When ordered Ga0.5Al0.5Sb (R3m) (pressurized to 4 GPa) is calculated with r²SCAN, the relative volume variation is -6.124 %.